Calculated properties

Formula & Symmetry & Case & Method & Remark & Result \\
\hline
WSi$_{2}$ & #139 & freestanding (110) thin film (t = 1.14 nm), 5 atomic planes, ordered array of 5.6 H adatoms per nm² on the upper surface & DFT (r2SCAN) & - & relaxed interlayer spacing d_1,2 (layers numbered from the top) 2.276 Å; relaxed interlayer spacing d_2,3 (layers numbered from the top) 2.281 Å; relaxed interlayer spacing d_3,4 (layers numbered from the top) 2.273 Å \\
p(2×2) asymmetric-dimer reconstruction of clean Ge(100) & - & N atom (in C6H18N3Zr; bonded to 2 C and Zr; one of 2 alike) of the adsorbed product of the step Zr(NMe2)4 → Zr(NMe2)3* + NMe2*, θ = 0.78 nm⁻² & HSE06 ΔSCF on r2SCAN+rVV10 geometries & its lab check passed, but had no case like this; the product may have lower forms & N 1s core ionization energy (relative to the vacuum level of the surface with no adsorbate, calibrated using one experimental peak) 403.11 eV \\